{"compound": "BHI(ads) → BH(ads) + I(ads) on the Mo(110) surface", "method": "optB88-vdW//rev-vdW-DF2", "remark": "not checked against measurements", "reaction energy with each species adsorbed separately [eV]": -1.02}
{"compound": "reaction Ru(PhEt)(chd)* → Ru(chd)* + PhEt* on Ru(10-11)", "system": "PhEt: ethylbenzene, chd: 1,3-cyclohexadiene", "method": "rev-vdW-DF2", "remark": "this method puts whole depositions too far uphill", "reaction energy with each species adsorbed separately [eV]": -3.18}
{"compound": "a-SiO₂ (4.1 OH/nm²)", "system": "reaction O-[C3H9Si]* + MoOCl4 → O-MoOCl3* + [C3H9Si]Cl at a full inhibitor layer of (dimethylamino)trimethylsilane (bound by SiMe3(NMe2) + H* → SiC3H9* + C2H7N; 2.8 per nm²), less one molecule per cell,, cell footprint 1.45 nm²", "method": "r²SCAN+rVV10", "remark": "not checked against measurements; one patch of a glass that a learned potential made; the slab has a lower form", "ΔE_rxn (separated reactants → adsorbed products) [eV]": -0.25, "E(separated products) − E(separated reactants) [eV]": -0.05}